cuprous chromite [P6<sub>3</sub>/mmc], spin-parallel state by GGA-PBEsol => total magnetic moment per atom 0.8 μ_B/atom
Fe2Pt [P-3m1], at 10 GPa by GGA-PBEsol => density of states within about 0.2 eV of the Fermi energy 1.188 states/eV per atom, spin polarization around the Fermi energy -74.28 %, maximum site-projected spin moment 2.794 Bohr magnetons
ordered SnS<sub>0.5</sub>Te<sub>0.5</sub> [P4/mmm] by HSE (remark: doubtful: it includes the strain energy of another functional's geometry) => energy per atom referenced to the Amm2 structure 44.82 meV per atom
C<sub>12</sub>H<sub>24</sub>N<sub>2</sub>Te<sub>2</sub> [P-1] by GW (G0W0@HSE06) => theoretical bandgap energy 3.3 eV